Calculated properties

| compound | symmetry | system | method | result |
|---|---|---|---|---|
| Os2FeO6 | P21/c, #14 | - | PBE+U | unit-cell parameter a 7.494 angstrom; b 4.750 angstrom; c-axis length 5.588 angstrom; interaxial angle β in the conventional cell 97.30 deg |
| Mo2SeTe3 | P3m1, #156 | (0001)-plane biaxial strain: +1.5% | rev-vdW-DF2 | unit-cell parameter a 3.528 angstrom; c-axis length 13.69 angstrom; ρ_calc 7.356 g/cm3; mean NN distance 2.682 angstrom; distance from molybdenum to the closest atom in its first coordination shell 2.582 angstrom; first-shell Mo bond distance (max.) 2.740 angstrom |